DFT results

Compound & Symmetry & Method & Average Bader charge of Ce [e] & Average Bader charge of Re [e] & Average Bader charge of B [e] \\
\hline
Ce₈Re₁₃B₁₂ & R3̄m, No. 166 & DFT (r2SCAN) & 1.26 & -0.26 & -0.56 \\